Simulation summary

According to HSE06-D3(BJ)//r2SCAN+rVV10, the etch step (*Si)GeH(OH)2 + H2O(g) → *SiH + GeH(OH)3(g) (H2O breaking the last Ge-Si back bond) on Si(111), with one H on each top Si atom (1.15 nm² cell) (remark: not checked against measurements) has an adsorption energy before reaction (negative if bound) of -0.38 eV, an energy of reaction between the separated reactants and the separated products of 0.33 eV, a reaction energy from the separated reactants to the adsorbed products, before desorption of 0.03 eV and an energy of the desorbed gaseous product relative to its adsorbed state of 0.30 eV.